With G0W0 from r2SCAN, we obtain for BiSbTe3 (space group No. 160) a calculated G₀W₀ quasiparticle band gap of 0.66 eV.